Computed values

| crystal | system | functional | remark | result |
|---|---|---|---|---|
| the aqueous cleavage of the Mo-O bond of MoO2(OH)-OMoO2OH (a cluster model of MoO3) by H2O2 (keeping its O-O bond) | 3 further explicit waters, etchant at 1 mol/L, a path on which the metal first binds the new group | r²SCAN-D4/SMD//B3LYP-D4 | this method missed its lab check; the change with temperature is unreliable; the metal has fewer neighbors than in many solids, so may react far more easily than its film; the metal may hold too few waters; ωB97M-V's barriers on metals are below measured ones; forms with a further bridge, which can be much lower, were left out | log10 of the Eyring rate per bond in s⁻¹ (80 °C, 1 mol/L of etchant) 7.4 |
| gaseous GaF(C2H5)2 | - | RPBE//r²SCAN+rVV10 | only r2SCAN+rVV10 has a lab check's verdict | dimerisation energy (per dimer, negative if bound) -0.96 eV |